Calculated properties

Q: What does LAK give for Nb2TiCN2 (I4/mmm)?
A: The electronic density of states near the Fermi level (within about 0.2 eV) is 0.329 states/eV per atom.

Task: estimate the r2SCAN result for Lu$_{5}$C (R$\bar{3}$m) (lattice parameters set to Sc$_{5}$C values).
Answer: electronic density of states near the Fermi level (within about 0.2 eV) 0.895 states/eV per atom

Task: estimate the r2SCAN-L result for Rh4NiAu (P4/mmm).
Answer: electronic density of states near the Fermi level (within about 0.2 eV) 1.679 states/eV per atom

Q: What does HSE06 give for Nb$_{2}$TaN (C2/m)?
A: The electronic density of states near the Fermi level (within about 0.2 eV) is 0.365 states/eV per atom, the avg. Fermi velocity v$_{F}$ is 5.185 10⁵ m/s, the G$_{H}$ is 100.8 GPa, the modulus of elasticity (Hill average) is 266.1 GPa, the Voigt-Reuss-Hill Poisson ratio ν$_{VRH}$ is 0.319 and the longitudinal wave speed c$_{L}$ in a polycrystal is 5.946 km s⁻¹.

Task: estimate the LDA result for Nb$_{2}$Si (I4/mcm).
Answer: electronic density of states near the Fermi level (within about 0.2 eV) 0.700 states/eV per atom

Q: What does r2SCAN give for ZnNbSc$_{2}$ (P4/mmm) (lattice parameters set to Sc$_{2}$ZrZn values)?
A: The electronic density of states near the Fermi level (within about 0.2 eV) is 0.822 states/eV per atom and the avg. Fermi velocity v$_{F}$ is 3.292 10⁵ m/s.

Q: What does HSE06 give for Al$_{5}$NbTi$_{2}$ (Pmmm)?
A: The electronic density of states near the Fermi level (within about 0.2 eV) is 0.275 states/eV per atom, the G$_{H}$ is 89.77 GPa, the modulus of elasticity (Hill average) is 217.9 GPa, the Voigt-Reuss-Hill Poisson ratio ν$_{VRH}$ is 0.213, the longitudinal wave speed c$_{L}$ in a polycrystal is 7.643 km s⁻¹ and the isotropic aggregate V$_{S}$ is 4.613 km s⁻¹.

Q: What does WC give for MgVN2 (R-3m)?
A: The electronic density of states near the Fermi level (within about 0.2 eV) is 0.610 states/eV per atom and the avg. Fermi velocity v$_{F}$ is 2.832 10⁵ m/s.

Q: What does r2SCAN give for ZrRh2Cu (P4/mmm)?
A: The electronic density of states near the Fermi level (within about 0.2 eV) is 0.821 states/eV per atom and the avg. Fermi velocity v$_{F}$ is 3.107 10⁵ m/s.

Q: What does AM05 give for AuAgSrGe$_{2}$ (I$\bar{4}$m2)?
A: The electronic density of states near the Fermi level (within about 0.2 eV) is 0.308 states/eV per atom.

Task: estimate the r2SCAN result for CuWTi (P4/nmm) (ε$_{biax}$ = +3.6% in the (110) plane).
Answer: electronic density of states near the Fermi level (within about 0.2 eV) 0.515 states/eV per atom, directionally averaged bare plasma frequency 4.229 eV, ρ$_{0λ}$ averaged over transport directions 12.45 10⁻¹⁶ Ω m², strain energy 35.93 meV/atom and mean in-plane stress (negative in compression) 10.20 GPa

Q: What does PBEsol give for InPd$_{7}$ (I4/mmm) ([100] axis strained by +3%, remaining dimensions unchanged)?
A: The electronic density of states near the Fermi level (within about 0.2 eV) is 1.319 states/eV per atom, the strain energy is 8.949 meV/atom and the σ (uniaxial, tension positive) is 6.067 GPa.

Task: estimate the HSE06 result for Hg$_{2}$Au$_{3}$ (I4/mmm) (remark: doubtful).
Answer: electronic density of states near the Fermi level (within about 0.2 eV) 0.253 states/eV per atom

Q: What does r2SCAN+rVV10 give for Al$_{2}$Sc$_{6}$CN (Fm$\bar{3}$m) ([111] axis strained by +2.4%, remaining dimensions unchanged)?
A: The electronic density of states near the Fermi level (within about 0.2 eV) is 0.323 states/eV per atom, the strain energy is 6.962 meV/atom and the σ (uniaxial, tension positive) is 5.298 GPa.

Q: What does r2SCAN give for ordered Mo$_{0.5}$W$_{0.5}$Ge$_{2}$ (Cmmm) (at a pressure of 6 GPa)?
A: The electronic density of states near the Fermi level (within about 0.2 eV) is 0.163 states/eV per atom.

Task: estimate the PBEsol result for AlNi$_{6}$Zr (P4/mmm).
Answer: electronic density of states near the Fermi level (within about 0.2 eV) 0.731 states/eV per atom, G$_{H}$ 89.14 GPa, modulus of elasticity (Hill average) 232.5 GPa, C$_{11}$ 278.5 GPa, C$_{12}$ 150.9 GPa and C$_{13}$ 164.7 GPa

Task: estimate the rSCAN result for Mg3Ti4Al (P4/mmm) (on the lattice of Mg3Sc4Al).
Answer: electronic density of states near the Fermi level (within about 0.2 eV) 0.926 states/eV per atom, spin polarisation near the Fermi level 17.09 % and maximum spin magnetic moment on a single atom 1.095 μ_B

Task: estimate the HSE06 result for CuAl$_{2}$Mo (Pmmm) (lattice parameters set to MoPt$_{2}$Cu values).
Answer: electronic density of states near the Fermi level (within about 0.2 eV) 0.416 states/eV per atom and avg. Fermi velocity v$_{F}$ 5.831 10⁵ m/s

Q: What does LDA give for AlNi$_{2}$Pd (P4/mmm) (uniaxial strain ε = -1% along [001])?
A: The electronic density of states near the Fermi level (within about 0.2 eV) is 1.051 states/eV per atom, the avg. Fermi velocity v$_{F}$ is 2.407 10⁵ m/s, the spin polarisation near the Fermi level is -20.49 % and the maximum spin magnetic moment on a single atom is 0.208 μ_B.

Task: estimate the LDA result for NiCuGe$_{4}$ (R$\bar{3}$m).
Answer: electronic density of states near the Fermi level (within about 0.2 eV) 0.346 states/eV per atom

Q: What does TM give for AlZnB$_{4}$ (P6/mmm)?
A: The electronic density of states near the Fermi level (within about 0.2 eV) is 0.131 states/eV per atom.

Q: What does HSE06 give for Sc2CdSi2 (P4/mbm)?
A: The electronic density of states near the Fermi level (within about 0.2 eV) is 0.277 states/eV per atom.

Task: estimate the HSE06 result for Y2Fe4Si3Ge (Amm2) (-1.2% biaxial strain in the (001) plane).
Answer: electronic density of states near the Fermi level (within about 0.2 eV) 0.381 states/eV per atom, strain energy 4.798 meV/atom and mean in-plane stress (negative in compression) -4.332 GPa

Task: estimate the r2SCAN+rVV10 result for mitrofanovite Pt$_{3}$Te$_{4}$ (R$\bar{3}$m).
Answer: electronic density of states near the Fermi level (within about 0.2 eV) 0.323 states/eV per atom

Task: estimate the vdW-DF-cx result for AlV$_{2}$C MAX phase (P6$_{3}$/mmc) (ε$_{biax}$ = -1.5% in the (10$\bar{1}$0) plane).
Answer: electronic density of states near the Fermi level (within about 0.2 eV) 0.547 states/eV per atom, strain energy 6.956 meV/atom and mean in-plane stress (negative in compression) -6.269 GPa

Q: What does r2SCAN give for B8 AlP?
A: The electronic density of states near the Fermi level (within about 0.2 eV) is 0.123 states/eV per atom.

Task: estimate the PBEsol result for GaTi (Cmcm).
Answer: electronic density of states near the Fermi level (within about 0.2 eV) 0.737 states/eV per atom, avg. Fermi velocity v$_{F}$ 3.792 10⁵ m/s and relative energy E$_{rel}$ (reference: P4/mmm structure) 37.87 meV/atom

Task: estimate the MS-PBEl result for InAgTi$_{2}$ (P4/mmm).
Answer: electronic density of states near the Fermi level (within about 0.2 eV) 0.617 states/eV per atom, avg. Fermi velocity v$_{F}$ 4.096 10⁵ m/s, spin polarisation near the Fermi level 21.16 % and maximum spin magnetic moment on a single atom 0.866 μ_B

Q: What does LDA give for SnHgSeTe (P-6m2)?
A: The electronic density of states near the Fermi level (within about 0.2 eV) is 0.190 states/eV per atom.

Q: What does HSE06+D3(BJ) give for TaS$_{2}$ (R$\bar{3}$m)?
A: The electronic density of states near the Fermi level (within about 0.2 eV) is 0.380 states/eV per atom and the avg. Fermi velocity v$_{F}$ is 6.811 10⁵ m/s.

Task: estimate the LDA result for In$_{4}$GeS$_{3}$ (I4/mmm) (uniaxial strain ε = +2% along [100]).
Answer: electronic density of states near the Fermi level (within about 0.2 eV) 0.255 states/eV per atom

Task: estimate the PBEsol result for ZrHf$_{2}$CN$_{2}$ (P3m1).
Answer: electronic density of states near the Fermi level (within about 0.2 eV) 0.272 states/eV per atom, G$_{H}$ 181.3 GPa, modulus of elasticity (Hill average) 442.1 GPa, C$_{11}$ 497.5 GPa, C$_{12}$ 134.4 GPa and C$_{13}$ 159.8 GPa